Calculated properties

monoclinic hafnium(IV) oxide, complex of W substituting for Hf and interstitial H, charge state 0, total spin 1/2, approximate point group C1; DD-PBE0 on HSE06 geometries; total spin-up minus spin-down population of the H atoms 0.00 electrons; total spin-up minus spin-down population of the Hf atoms 0.03 electrons; total spin-up minus spin-down population of the O atoms 0.19 electrons; total spin-up minus spin-down population of the W atoms 0.78 electrons